Simulation summary

Crystal, Symmetry, System, Theory, Remark, Result
C6H7FO3, P1, at 4 GPa, HSE06+D3, -, electron effective mass 1.86 m_0
RbLiIrCl₆, P3̄1c, -, r2SCAN meta-GGA, -, average volume per atom 28.3 Å^3/atom
Pd₃Cu₂, R3̄m, -, DFT (PBEsol), -, single-crystal elastic constant C33 312.9 GPa; single-crystal elastic constant C44 58.16 GPa; Poisson's ratio (Voigt–Reuss–Hill average) 0.342; isotropic aggregate VP 5.033 km/s; transverse wave speed cT in a polycrystalline solid 2.469 km/s; elastic Debye temperature θD 347.5 K
Bi3Se3O2, I4/mmm, at 2 GPa, r²SCAN+D3(BJ), -, a 3.993 Å; c-axis lattice parameter 44.03 Å; ρ_calc 8.477 g/cc; avg. NN distance rNN 2.480 Å; shortest O–neighbor distance in the first coordination shell 2.350 Å; maximum first-shell O–neighbour separation r_max 2.352 Å
CuAgP₂O₄, P1, fixed CuAgAs₂O₄ cell, DFT (PBEsol), -, theoretical smallest valence-to-conduction band gap at the same k-point 2.505 eV
Al4B3P3As4, R3m, -, SCAN, doubtful: it includes the strain energy of another functional's geometry, formation energy per atom -0.18 eV atom⁻¹
Pb₂Ge₃C, Cm, under an applied pressure of 2 GPa, DFT-LDA, -, mean density of states in a window of roughly ±0.2 eV centred on EF 0.130 states/eV per atom
Co2WAl2, I4/mmm, -, PBEsol+SOC, -, mean density of states in a window of roughly ±0.2 eV centred on EF 1.425 states/eV per atom; largest local spin magnetic moment μ_spin 0.734 μB; highest atom-resolved orbital moment mL in absolute value 0.046 μB